Simulation summary

r2SCAN run on Ba2V2Ni2As3P in C2 finished: atomic volume = 20.8 A^3/atom
r2SCAN run on CuBC4N4 in P-43m, substitutional Al on the N site, substitution level 1/16 finished: calculated largest spacing between adjacent energy levels near the Fermi level = 1.654 eV, calculated electronic gap between occupied and empty levels = 1.654 eV
LAK run on RuTa3 in P4/mmm finished: density of electronic states g(E) within roughly 0.4 eV on either side of the Fermi level = 0.470 states/eV per atom
HSE12 run on CrSCl in Pmmn, free-standing 2D crystal, 1L finished: IP = 7.67 eV
r2SCAN run on Ti2FeLiO6 in R3, neutral Li on the Ti site (6-fold site), simulation box of 40 atoms (remark: not the ground state) finished: total magnetic moment per cell = 17 μB, largest atomic spin magnetic moment = 3.736 μB
HSE06 run on BaHf4S8 in R-3m, neutral S vacancy (site 2 of 2), 26-atom cell finished: density of electronic states g(E) within roughly 0.4 eV on either side of the Fermi level = 0.319 states/eV per atom
r2SCAN run on Ga6PdRu5 in C2/m, substitutional Cd on the Ga site (next to 6 Ga, 1 Pd and 7 Ru), substitution level 1/12 finished: density of electronic states g(E) within roughly 0.4 eV on either side of the Fermi level = 0.669 states/eV per atom
PBEsol run on K2MgCoH6 in P-3m1 finished: density of electronic states g(E) within roughly 0.2 eV on either side of the Fermi level = 0.288 states/eV per atom, modulus of rigidity (Hill average) = 15.69 GPa, Young's modulus E in the Hill approximation = 38.21 GPa, c11 = 36.91 GPa, c12 = 12.81 GPa, c13 = 1.42 GPa